Calculated properties

Au2RhSr8 (C2/m), Ag dopant on an Au site (Ag_Au), 1 in 6 by DFT-r2SCAN → electronic density of states near the Fermi level (within about 0.4 eV) 0.669 states/eV per atom
MoW2Ta (Fm-3m), neutral Mo vacancy (V_Mo), 32-atom cell by DFT-HSE06 → electronic density of states near the Fermi level (within about 0.4 eV) 0.478 states/eV per atom